First-principles data

CuMg2Co3O8 (R3m) / r²SCAN+U / mean vibrational wavenumber of the Cu sublattice: 194 cm^-1 / mean vibrational wavenumber of the Mg sublattice: 363 cm^-1 / mean vibrational wavenumber of the Co sublattice: 345 cm^-1 / mean vibrational wavenumber of the O sublattice: 497 cm^-1